Formula	Space group	System	Theory	Remark	Result
4H-germanium carbide	-	point defect V_Ge× (site 2 of 2), supercell of 32 atoms	DFT-r2SCAN	-	mean outward shift of the defect site's first shell of neighbours 0.208 Å; largest shift of a host atom 0.222 Å
Zr2TaSi2	P4/mbm	(100) surface, 10.2 Å film	r²SCAN+SOC	-	work function 3.71 eV
PdGeS3	Cmc21	sheet, 3 layers	HSE12	doubtful: the cell may not be fully relaxed	computed band gap 2.08 eV
Mg3HfCo8	P3m1	-	AM05	-	density of states within about 0.4 eV of the Fermi level 1.158 states/eV per atom; spin polarisation near the Fermi level -43.62 %; largest spin moment on one atom 1.240 μB
Rh4Pt	I4/m	(101) surface, 9.7 Å film	DFT-r2SCAN	-	density of states within about 0.2 eV of the Fermi level 1.511 states/eV per atom
Ta2Ge	Pnma	(100) surface, 6.8 Å film	DFT-HSE06	doubtful: it includes the strain energy of another functional's geometry	surface energy 3.14 J/m²
pyrite-type palladium pernitride (110)	-	film thickness 5.1 Å	DFT-PBEsol	-	mean distance to the nearest neighbour 1.381 Å; distance between the film's outermost nuclei 5.213 Å; shortest distance between two atoms 1.124 Å
TaNb4	I4/m	-	DFT-HSE06	-	density of states within about 0.4 eV of the Fermi level 1.156 states/eV per atom
HfSiC2	Pmc21	(010) surface, 18.6 Å film	revTPSS	doubtful: it includes the strain energy of another functional's geometry	surface energy 2.11 J/m²
TiNb	-	(110) film, about 10 Å thick, with Ta for the outermost Nb	HSE12s	-	work function 5.09 eV
Mn₂NbZr	P4/mmm	-	DFT (LDA)	-	net moment 0.00 μB per atom
TaBa₂As₃	-	thin (100)-oriented layer, ca. 13 Å thick, in the ordered crystal's own setting	optPBE-vdW	-	work function 2.64 eV
La5Ti2O12	C2/m	neutral La vacancy (site 2 of 3), 38-atom cell	DFT-HSE06	-	density of states within about 0.4 eV of the Fermi level 0.616 states/eV per atom
WMoS2Te2	Pm	Sb substituting for Te (site 2 of 4), 1 in 8	DFT-HSE06	-	computed widest gap near the Fermi level 0.351 eV; computed gap between filled and empty levels 0.000 eV
Al₁₂Mn	Im3̄	point defect W_Mn, 1-in-4 replacement	rev-vdW-DF2	doubtful: it includes the strain energy of another functional's geometry	substitution energy 0.29 eV
Co₂B₂O₅ (cobalt pyroborate)	P1̄	point defect N_O (site 5 of 5), 1-in-20 replacement	DFT-r2SCAN	-	net spin moment of the cell 25 μB; largest spin moment on one atom 2.740 μB
GaInNAs (110)	Pmc2₁	film thickness 13.2 Å	DFT-r2SCAN	-	surface energy 0.69 J/m²
AuLa₂Ge (110)	Fm3̄m	film thickness 5.3 Å	HISS+SOC	doubtful	density of states within about 0.2 eV of the Fermi level 0.853 states/eV per atom
AuPdZr₄ (110)	P4/mmm	film thickness 4.7 Å	DFT-r2SCAN	-	mean distance to the nearest neighbour 2.762 Å; distance between the film's outermost nuclei 2.809 Å; shortest distance between two atoms 2.645 Å
Ru₃MnTa₂	P4/mmm	-	DFT-PBEsol	-	computed band gap 0.00 eV
InCu₃	I4/mmm	-	DFT-PBEsol	-	volume 13.6 Å³ per atom
AgNiMg₂ (110)	P4/mmm	film thickness 15.2 Å	DFT-HSE06	doubtful: it includes the strain energy of another functional's geometry	surface energy 1.06 J/m²
Ag4Al	I4/m	(110) surface, 9.0 Å film	HISS	doubtful	work function 3.97 eV
AuRu₂Y₃ (110)	P4/mmm	film thickness 9.6 Å	HISS	-	density of states within about 0.2 eV of the Fermi level 0.570 states/eV per atom